Q: What does r2SCAN, from the optical spectrum give for Mn₆AlSi (space group No. 123)?
A: The free-carrier plasma energy is 3.27 eV.

Q: What does r2SCAN give for Ti₅Si₄ (space group No. 92)?
A: The percentage of the positive CTE contribution offset by negative-Grüneisen modes at room temperature (r2SCAN) is 0.00 %, the direction-averaged CLTE at room temperature (full QHA with r2SCAN) is 8.4 10⁻⁶/K and the r2SCAN mismatch in average coefficient of linear thermal expansion at room temperature against a target of 21 × 10⁻⁶/K is 12.9 10⁻⁶/K.

Q: What does r2SCAN give for a (100)-oriented surface of Cu₂MgSiSe₂S₂ (space group No. 5)?
A: The ionization energy is 5.05 eV.

Task: estimate the r2SCAN result for DySc₂Bi (space group No. 63) (remark: 4f moments left out).
Answer: maximum on-site magnetic moment 0.39 Bohr magnetons, net magnetization 0.00 T, magnitude of the spin polarization at the Fermi level 0.00 % and E(lowest non-FM order) − E(FM) -4 meV per magnetic atom